Calculated properties

Compound; Space group; System; Theory; Remark; Result
C-type Y2O3; -; zirconium atom occupying an yttrium lattice site neighboring an oxygen-site vacancy, -1 charge state, on the yttrium site with 6 oxygen neighbors between 2.25 and 2.33 Å; r²SCAN; "such values missed their lab check; the ground state's spin is unsure"; "initial-state O 1s binding-energy shift from the perfect crystal (one atom 2.2 Å from the defect's centre) 0.09 eV; initial-state O 1s binding-energy shift from the perfect crystal (one atom 2.3 Å from the defect's centre) -0.15 eV; initial-state O 1s binding-energy shift from the perfect crystal (one atom 2.5 Å from the defect's centre) -0.03 eV; initial-state O 1s binding-energy shift from the perfect crystal (one atom 2.6 Å from the defect's centre) 0.07 eV; initial-state O 1s binding-energy shift from the perfect crystal (one atom 3.1 Å from the defect's centre) -0.07 eV; initial-state O 1s binding-energy shift from the perfect crystal (one atom 3.4 Å from the defect's centre) -0.11 eV"
monoclinic Ga2O3; -; magnesium atom occupying a gallium lattice site neighboring a silicon atom occupying a gallium lattice site, charge state 0, at two Ga sites coordinated by 6 O at 1.94–2.07 Å and 4 O at 1.84–1.87 Å, respectively; r²SCAN; such values missed their lab check; "initial-state O 1s binding-energy shift from the perfect crystal (one atom 0.8 Å from the defect's centre) 0.10 eV; initial-state O 1s binding-energy shift from the perfect crystal (one atom 2.2 Å from the defect's centre, the lower in value of 2 sorts there) -0.72 eV; initial-state O 1s binding-energy shift from the perfect crystal (one atom 2.2 Å from the defect's centre, the higher in value of 2 sorts there) 0.50 eV; initial-state O 1s binding-energy shift from the perfect crystal (one atom 2.3 Å from the defect's centre) -0.42 eV; initial-state O 1s binding-energy shift from the perfect crystal (one atom 2.8 Å from the defect's centre) 0.43 eV; initial-state O 1s binding-energy shift from the perfect crystal (one atom 2.9 Å from the defect's centre) 0.14 eV"
baddeleyite (ZrO2); -; germanium atom occupying a zirconium lattice site neighboring a hafnium atom occupying a zirconium lattice site, in the q = -2 charge state; r²SCAN; such values missed their lab check; "initial-state O 1s binding-energy shift from the perfect crystal (one atom 3.3 Å from the defect's centre) -0.24 eV; initial-state O 1s binding-energy shift from the perfect crystal (one atom 3.5 Å from the defect's centre) -0.80 eV; initial-state O 1s binding-energy shift from the perfect crystal (one atom 3.7 Å from the defect's centre) -0.24 eV; initial-state O 1s binding-energy shift from the perfect crystal (one atom 3.8 Å from the defect's centre) -0.78 eV; initial-state O 1s binding-energy shift from the perfect crystal (one atom 4.2 Å from the defect's centre) -0.79 eV; initial-state O 1s binding-energy shift from the perfect crystal (one atom 5.9 Å from the defect's centre) -0.46 eV"
hexagonal La2O3; P-3m1; Al on La's site next to N on O's site, charge -1, on the O site with 4 La at 2.37 to 2.45 Å; r²SCAN; such values missed their lab check; "initial-state O 1s binding-energy shift from the perfect crystal (one atom 2.2 Å from the defect's centre) 0.05 eV; initial-state O 1s binding-energy shift from the perfect crystal (mean over 2 atoms 2.4 Å from the defect's centre) -0.07 eV; initial-state O 1s binding-energy shift from the perfect crystal (mean over 2 atoms 3.4 Å from the defect's centre) -0.43 eV; initial-state O 1s binding-energy shift from the perfect crystal (one atom 3.5 Å from the defect's centre) -0.07 eV; initial-state O 1s binding-energy shift from the perfect crystal (one atom 3.6 Å from the defect's centre) -0.07 eV; initial-state O 1s binding-energy shift from the perfect crystal (one atom 4.1 Å from the defect's centre) -0.08 eV"
sapphire (Al2O3); -; yttrium atom occupying an aluminum lattice site neighboring an oxygen-site vacancy, in the q = +2 charge state; r²SCAN; such values missed their lab check; "initial-state O 1s binding-energy shift from the perfect crystal (one atom 3.8 Å from the defect's centre) 1.36 eV; initial-state O 1s binding-energy shift from the perfect crystal (one atom 3.9 Å from the defect's centre) 1.19 eV; initial-state O 1s binding-energy shift from the perfect crystal (one atom 5.1 Å from the defect's centre) 1.01 eV"
wurtzite BeO; P63mc; F on O's site, charge -1; r²SCAN; such values missed their lab check; initial-state O 1s binding-energy shift from the perfect crystal (one atom 5.1 Å from the defect's centre) -1.67 eV
baddeleyite-type HfO2; -; nitrogen atom occupying an oxygen lattice site neighboring a strontium atom occupying a hafnium lattice site, -1 charge state, on the oxygen site with 3 hafnium neighbors between 2.04 and 2.14 Å; r²SCAN; such values missed their lab check; "initial-state O 1s binding-energy shift from the perfect crystal (one atom 2.5 Å from the defect's centre) -0.51 eV; initial-state O 1s binding-energy shift from the perfect crystal (one atom 2.7 Å from the defect's centre, the 3rd highest in value of 3 sorts there) -0.91 eV; initial-state O 1s binding-energy shift from the perfect crystal (one atom 2.7 Å from the defect's centre, the 2nd highest in value of 3 sorts there) 0.20 eV; initial-state O 1s binding-energy shift from the perfect crystal (one atom 2.7 Å from the defect's centre, the highest in value of 3 sorts there) 1.86 eV; initial-state O 1s binding-energy shift from the perfect crystal (one atom 3.0 Å from the defect's centre, the lower in value of 2 sorts there) -0.39 eV; initial-state O 1s binding-energy shift from the perfect crystal (one atom 3.0 Å from the defect's centre, the higher in value of 2 sorts there) 0.22 eV"
rhombohedral LaAlO3; R-3c; Hf on Al's site next to a vacancy of Al, charge -2; r²SCAN; such values missed their lab check; initial-state O 1s binding-energy shift from the perfect crystal (one atom 4.0 Å from the defect's centre) -0.87 eV
HfZrO4; Pc; gallium atom occupying a hafnium lattice site neighboring a gallium atom occupying a hafnium lattice site, defect with net charge -2 in the polar orthorhombic polymorph, (001) planes occupied alternately by hafnium and zirconium; r²SCAN; such values missed their lab check; initial-state O 1s binding-energy shift from the perfect crystal (one atom 4.9 Å from the defect's centre) -0.17 eV